According to PBEsol, Si6C5Ge (Cm) (uniaxially strained by -1.6% along [001]) has a maximum distance from C to its first-shell neighbors of 1.984 Å and a mean ε_trans of 0.360 %. According to r²SCAN, Ca2AgPb (Amm2) has a density of states within about 0.2 eV of the Fermi energy of 0.378 states/eV per atom and an avg. Fermi velocity v_F of 4.856 10⁵ m/s. According to PBE, TiPbCSn (P3m1) has a density of states within about 0.2 eV of the Fermi energy of 0.622 states/eV per atom, a spin polarization near E_F of 32.82 % and a highest spin moment of any atom of 2.090 Bohr magnetons. According to PET-OMat-S (machine-learned potential), La2CoSnO6 (Fm-3m) (under an applied pressure of 10 GPa) has a volume of 12.1 Å³/atom. According to LDA, HfNbSn2Te8 (Cm) (remark: doubtful: it includes the strain energy of another functional's geometry) has a ΔE_f of -0.33 eV atom⁻¹. At the WC level, AgCo2Ni (P4mm) (cell parameters taken from FeCo2Ni) shows a density of states within about 0.2 eV of the Fermi energy of 0.921 states/eV per atom, an avg. Fermi velocity v_F of 3.171 10⁵ m/s, a spin polarization near E_F of -64.50 % and a highest spin moment of any atom of 1.612 Bohr magnetons. According to LDA, MgV4O8 (F-43m) has a computed VBM–CBM gap of 0.00 eV. At the LDA level, NbZrTiO6 (P3m1) shows a total magnetic moment per atom of 0.10 μ_B/atom.